Q: What does HSE06 give for a substitutional In atom complexed with a substitutional Pt atom (InSi–PtSi) in diamond cubic Si (Fd-3m, no. 227) (charge 0, spin 1/2, about Cs symmetry, nucleus: Si with 4 Si at 2.35 to 2.36 Å, 3.76 Å from the atom with the most spin, mean of 2 alike) (remark: the isotropic part lacks core polarization)?
A: The ²⁹Si isotropic hf coupling (A_xx + A_yy + A_zz)/3 is -18.3 MHz and the ²⁹Si anisotropic hyperfine parameter b (with A∥ = a + 2b) is -3.74 MHz.

Q: What does r²SCAN on HSE06 geometries give for a Mo-on-Si substitution (MoSi) in 4H-SiC (4H polytype, charge 0, spin 1, on the quasi-cubic site of Si, about C3v symmetry, nucleus: Si with 4 C at 1.86 to 1.89 Å, 3.12 Å from the atom with the most spin, mean of 9 alike) (remark: the isotropic part lacks core polarization)?
A: The ²⁹Si isotropic hf coupling (A_xx + A_yy + A_zz)/3 is -26.1 MHz and the ²⁹Si anisotropic hyperfine parameter b (with A∥ = a + 2b) is -1.53 MHz.